Q: What does TASK give for interstitial H near the interface of SiO2 on the polar faces of 4H-SiC (model 3) (1.2 Å into the amorphous SiO2 from interface 1, the Si face, (0001), of 4H-SiC against SiO2, bonded to 1 C at charge +1, bonded to 1 Si at charge -1) (remark: one site in one model; the same calculation in HSE06 missed its lab check)?
A: The defect level (+1/0) above EV of 4H-SiC is 1.47 eV and the defect level (0/-1) above EV of 4H-SiC is 2.08 eV.